First-principles data

Interstitial H in CdIn4As4S [R3m] was studied in r2SCAN+rVV10 with HSE06 band edges, where its transition level above valence band (+1/0) equals 0.47 eV and its transition level below conduction band (+1/0) equals 0.00 eV.
Within DFT (r2SCAN), the (10-12) surface of CaCu2S2 [P-3m1] (ending in S over Cu, from the bulk band edges) is found to have an ionization energy of 4.33 eV.
The (111) surface plane of AlZrSbO6 [P42nm] (AlO2-terminated, with O and Zr beneath, from the bulk band edges) was studied in hybrid DFT (HSE06), where its ionization energy equals 8.32 eV.
The (101) surface plane of barium magnesium fluoride (BaMg2F6) [P4/mmm] (terminated by a half-occupied layer of F, with F and MgF beneath, from the bulk band edges) was studied in hybrid DFT (HSE06), where its electron affinity equals 0.30 eV.
Fluorine diffusing interstitially in Al [Fm-3m] (fcc) was studied in DFT (r2SCAN), where its migration barrier (in all three dimensions) equals 0.56 eV.
H_i in SrTeSe2 [Pm] was studied in r2SCAN+rVV10 with HSE06 band edges, where its transition level above valence band (+1/0) equals 0.93 eV and its transition level below conduction band (+1/0) equals 0.01 eV.
Within r2SCAN with HSE06 band edges, N_Se in cadmium beryllium selenide (CdBeSe2) [Pna21] (site 4a at 0.05 0.6 0.66, in the growth that favours it most) is found to have a formation energy with Fermi level in mid gap of 2.13 eV.
Within DFT (r2SCAN), the (021) surface plane of intermetallic MnCo6Al5 [Cmmm] (Co-terminated, with Al, Co, Al, Co and Mn beneath) is found to have a work function of 4.30 eV.
Within DFT (r2SCAN), As_Si-Ni_i in diamond cubic Si is found to have a binding energy (positive if they attract) (As_Si(+1) + Ni_i(0) → As_Si–Ni_i(+1)) of -0.15 eV.
Co on Zn's site in SrZn2O3 [Immm] was studied in r2SCAN with HSE06 band edges (remark: further charges may be stable), where its unpaired electrons (charge +2) equals 3 and its unpaired electrons (charge 0) equals 3.
Within hybrid DFT (HSE06), the (20-1) surface plane of Cu2In2SeS3 [C2] (Cu-terminated, with Se beneath, from the bulk band edges) is found to have an electron affinity of 4.63 eV.
strontium rhodium oxide (Sr6Rh5O15) [R32] was studied in DFT (r2SCAN), where its energy of formation equals -1.99 eV/atom.